DFT results

Compound	System	Method	Ground-state Bader charge of N [e]	q$_{Bader}$(N) with the core hole (hole charge included) [e]
gaseous benzotriazole	N atom (bonded to 2 N), molecule in vacuo	r2SCAN on r2SCAN+rVV10 geometries	-0.08	-0.31